At the WC level, cubic Pt3Au in Pm-3m, #221 shows a density of states within about 0.4 eV of the Fermi level of 1.050 states/eV per atom.

According to DFT-PBEsol, orthorhombic CoNi2B3 in Amm2, #38 has a density of states within about 0.4 eV of the Fermi level of 0.412 states/eV per atom.

According to DFT-PBEsol, a neutral Al-on-Rh antisite defect in CsCl-type AlRh (32-atom host supercell) (remark: doubtful) has a density of states within about 0.4 eV of the Fermi level of 0.337 states/eV per atom.

At the optB88-vdW level, a neutral Si vacancy in TiTaSi2 in P-6m2 (36-atom cell) shows a density of states within about 0.4 eV of the Fermi level of 0.585 states/eV per atom.

At the DFT-PBE level, a Sn substitutional on Al (9-fold site) in cubic Ti6Ir7Al16 in Fm-3m, #225 (1 of 16 replaced) shows a density of states within about 0.4 eV of the Fermi level of 0.433 states/eV per atom.

At the DFT (LDA) level, an In substitutional on Li in trigonal LiAuSn2 in P-3m1, #164 (1 of 9 replaced) shows a density of states within about 0.4 eV of the Fermi level of 0.327 states/eV per atom.

According to DFT-PBEsol, a Ti substitutional on Ta in orthorhombic TaIrO4 in Pmn2_1, #31 (1 of 4 replaced) has a density of states within about 0.4 eV of the Fermi level of 0.366 states/eV per atom.

According to DFT (r2SCAN), a Hg substitutional on Al in Heusler NbRu2Al (1 of 8 replaced) has a density of states within about 0.4 eV of the Fermi level of 0.236 states/eV per atom.

At the vdW-DF-cx level, a Ti substitutional on Fe (site 2 of 2) in rhombohedral LaBiFe2O6 in R3, #146 (25% Ti doping) shows a density of states within about 0.4 eV of the Fermi level of 0.347 states/eV per atom, a spin polarisation near the Fermi level of -95.75 %, a net spin moment of the cell of 10 μB and a largest spin moment on one atom of 3.623 μB.

At the DFT (r2SCAN) level, a neutral N vacancy (next to 1 Hf, 3 Ti and 2 Zr) in monoclinic HfZrTi4N6 in C2/m, #12 (24-atom host supercell) shows a density of states within about 0.4 eV of the Fermi level of 0.387 states/eV per atom.

According to SCAN, neutral interstitial H in CsCl-type LiHg in Pm-3m, #221 (32-atom host supercell) has a density of states within about 0.4 eV of the Fermi level of 0.287 states/eV per atom.

At the DFT (r2SCAN) level, a neutral Sb-on-Mn antisite defect in half-Heusler MnPtSb (24-atom host supercell) (remark: doubtful) shows a density of states within about 0.4 eV of the Fermi level of 0.302 states/eV per atom and a spin polarisation near the Fermi level of 25.16 %.

According to RPBE, monoclinic ordered Zr0.25Hf0.25Ti0.5N in C2/m, #12 has a density of states within about 0.4 eV of the Fermi level of 0.386 states/eV per atom.

At the PW91 level, tetragonal LiFeAs in P4/nmm, #129 shows a density of states within about 0.4 eV of the Fermi level of 0.604 states/eV per atom, a spin polarisation near the Fermi level of -29.21 % and a largest spin moment on one atom of 0.346 μB.

At the DFT-PBE level, rhombohedral B13C2 shows a density of states within about 0.4 eV of the Fermi level of 0.207 states/eV per atom.

According to DFT (r2SCAN), a Pb substitutional on Ta (site 1 of 2) in hexagonal ordered Ta0.5Nb0.5C in P-6m2, #187 (1 of 9 replaced) has a density of states within about 0.4 eV of the Fermi level of 0.385 states/eV per atom.

According to DFT (LDA), Ga substituting for Al in B2 AlNi in Pm-3m (1 in 16) has a density of states within about 0.4 eV of the Fermi level of 0.449 states/eV per atom.

At the DFT (LDA) level, hexagonal NbWTe4 in P-6m2, #187 (remark: doubtful) shows a density of states within about 0.4 eV of the Fermi level of 0.472 states/eV per atom.

According to optB86b-vdW, a Sb substitutional on As in trigonal SrInAl2As in P3m1, #156 (1 of 6 replaced) has a density of states within about 0.4 eV of the Fermi level of 0.368 states/eV per atom.

According to DFT (LDA), monoclinic CrPt3Se8 in P2/m, #10 has a density of states within about 0.4 eV of the Fermi level of 0.288 states/eV per atom, a spin polarisation near the Fermi level of 24.27 % and a largest spin moment on one atom of 2.556 μB.

According to DFT (r2SCAN), trigonal PtNi3GeSi in P3m1, #156 has a density of states within about 0.4 eV of the Fermi level of 0.437 states/eV per atom.

At the PBEsol+SOC level, a Ge substitutional on As in cubic Nb3As in Pm-3n, #223 (25% Ge doping) shows a density of states within about 0.4 eV of the Fermi level of 0.849 states/eV per atom.

According to AM05, orthorhombic WPtPd in Imm2, #44 ((001) biaxial strain ε∥ = -1.2%, ordered-cell indexing) has a density of states within about 0.4 eV of the Fermi level of 0.518 states/eV per atom.

According to DFT-PBE, a neutral La self-interstitial in monoclinic CaLaCu4Ge4 in C2/m, #12 (30-atom host supercell) has a density of states within about 0.4 eV of the Fermi level of 0.287 states/eV per atom.

At the DFT-PBE level, a neutral Ti vacancy in orthorhombic ordered Hf0.5ZrTi0.5N in Amm2, #38 (24-atom host supercell) shows a density of states within about 0.4 eV of the Fermi level of 0.600 states/eV per atom.

At the DFT-PBEsol level, rhombohedral InBP2 in R3m, #160 shows a density of states within about 0.4 eV of the Fermi level of 0.096 states/eV per atom.

At the DFT-PBEsol level, a neutral Ti-on-Nb antisite defect in rhombohedral TiNbCN in R3m, #160 (28-atom host supercell) shows a density of states within about 0.4 eV of the Fermi level of 0.337 states/eV per atom.

According to DFT-PBEsol, a neutral Nb vacancy (site 2 of 3) in orthorhombic ordered Ta0.25Nb0.75N in Pmm2, #25 (32-atom host supercell) has a density of states within about 0.4 eV of the Fermi level of 0.245 states/eV per atom.

At the r2SCAN+rVV10 level, a Pd substitutional on Pt (site 1 of 2) in monoclinic ordered PtNiGe0.5Si1.5 in Pm, #6 (25% Pd doping) shows a density of states within about 0.4 eV of the Fermi level of 0.242 states/eV per atom.

According to DFT-PBEsol, a Sb substitutional on Ge (site 1 of 2) in trigonal Si3CGe2 in P3m1, #156 (1 of 8 replaced) has a density of states within about 0.4 eV of the Fermi level of 0.173 states/eV per atom.

According to DFT-PBEsol, Nb substituting for Zr in ZrTiN2 in C2/m (12.5% Nb) has a density of states within about 0.4 eV of the Fermi level of 0.410 states/eV per atom.

According to GFN1-xTB (tight binding), B substituting for C in Si5C in Imm2 (20% B) has a density of states within about 0.4 eV of the Fermi level of 0.121 states/eV per atom.